First-principles data

Q: What does GGA-PBEsol give for a scandium-for-strontium substitution (Sc_Sr) (site 1 of 2) in pseudowollastonite-type SrSiO3 (1 in 6)?
A: The ΔE_sub is 2.35 eV.

Task: estimate the r²SCAN result for Zr substituting for Sc in Sc2NO in R-3m (1 in 26).
Answer: ΔE_sub 0.98 eV

Task: estimate the r²SCAN+SOC result for an aluminum-for-silicon substitution (Al_Si) (4-fold site) in tetragonal La2Pd4AgSi3 in P-4m2 (1 in 12).
Answer: ΔE_sub -0.15 eV

Task: estimate the AM05 result for Se substituting for N in HfN in P63/mmc (1 in 24) (remark: doubtful: it includes the strain energy of another functional's geometry).
Answer: ΔE_sub 5.35 eV

Task: estimate the SOGGA11 result for an iodine-for-tellurium substitution (I_Te) (next to 4 Hg) in tetragonal CdHgSeTe in P-4m2 (1 in 8).
Answer: ΔE_sub 0.39 eV

Task: estimate the HSE result for a gallium-for-zinc substitution (Ga_Zn) in hexagonal Nb4ZnC2P in P-6m2 (1 in 4).
Answer: ΔE_sub -0.77 eV

Task: estimate the r²SCAN result for Y substituting for Sr in SrIrZn2 in R3m (1 in 8).
Answer: ΔE_sub -0.45 eV

Task: estimate the GGA-PBEsol result for a silicon-for-carbon substitution (Si_C) (site 2 of 2) in monoclinic Hf5Ga2C3 in C2/m (1 in 9).
Answer: ΔE_sub 2.98 eV

Q: What does LDA give for a germanium-for-indium substitution (Ge_In) in monoclinic Y4InS2 in P21/m (1 in 4) (remark: doubtful: it includes the strain energy of another functional's geometry)?
A: The ΔE_sub is -0.59 eV.

Task: estimate the GAM result for Ca substituting for Mg in MgMoRh2 in P4/mmm (1 in 8).
Answer: ΔE_sub 1.37 eV

Q: What does rVV10 give for a sulfur-for-selenium substitution (S_Se) (site 1 of 4) in triclinic Ti2NbMoSe8 in P1 (1 in 32)?
A: The ΔE_sub is -0.55 eV.

Q: What does r²SCAN+SOC give for Mo substituting for Ta (3-fold site) in Ta3AlC2 in P63/mmc (1 in 24) (remark: doubtful: it includes the strain energy of another functional's geometry)?
A: The ΔE_sub is 0.94 eV.

Task: estimate the rVV10 result for a tin-for-bismuth substitution (Sn_Bi) (next to 6 Te) in trigonal GeBi4STe6 in P-3m1 (1 in 12).
Answer: ΔE_sub 0.15 eV

Q: What does r²SCAN give for an arsenic-for-germanium substitution (As_Ge) in tetragonal YZrGe in I4/mmm (1 in 10)?
A: The ΔE_sub is -1.05 eV.

Q: What does HSE give for an antimony-for-phosphorus substitution (Sb_P) in ximengite (BiPO4) (1 in 6) (remark: doubtful: it includes the strain energy of another functional's geometry)?
A: The ΔE_sub is 5.49 eV.

Task: estimate the optB86b-vdW result for a tin-for-hafnium substitution (Sn_Hf) (next to 2 S and 4 Se) in a sheet of Hf2Zr3S7Se3 (1 in 4) (remark: doubtful: it includes the strain energy of another functional's geometry).
Answer: ΔE_sub 3.72 eV